Calculated properties

Within DFT-PBE, a two-dimensional crystal of germanium selenide (GeSe) (+2.25% in-plane biaxial strain) is found to have an ionization energy of 5.24 eV.
Within HSEsol, a two-dimensional crystal of ScTeCl (uniaxial Δa/a0 = -1%, with a the shortest lattice vector) is found to have an ionization energy of 7.63 eV.